| Formula | System | Theory | Remark | Result |
|---|---|---|---|---|
| O vacancy with added H and F near the interface of SiO2 on Si0.75Ge0.25(001) strained to Si | 0.3 Å deep in Si0.75Ge0.25, measured from interface 1 | r2SCAN | one site in one model; one charge is only metastable; the same calculation in HSE06 missed its lab check | (+2/0) charge transition level above the VBM of Si0.75Ge0.25 -0.89 eV; (+1/0) charge transition level above the VBM of Si0.75Ge0.25 -2.06 eV |
| S on Si's site with added H near the interface of pseudomorphic Si0.75Ge0.25 on Si(001) | 3.3 Å deep in Si0.75Ge0.25, measured from interface 1 | r2SCAN | one site in one model; the same calculation in HSE06 missed its lab check | (+1/0) charge transition level above the VBM of Si0.75Ge0.25 0.53 eV |
| Ge vacancy near the interface of HfO2/SiO2 on Si0.75Ge0.25(001) strained in-plane to Si | d = 4.5 Å from interface 4 on the Si0.75Ge0.25 side, lower Si0.75Ge0.25 (001) face contacting SiO2, 1×Ge + 3×Si coordination | r2SCAN | one site in one model; a nearby site is lower; a lower state of another sort isn't counted; not converged with the cell's size; the same calculation in HSE06 missed its lab check | (0/-1) charge transition level above the VBM of Si0.75Ge0.25 0.21 eV; (-1/-2) charge transition level above the VBM of Si0.75Ge0.25 0.43 eV |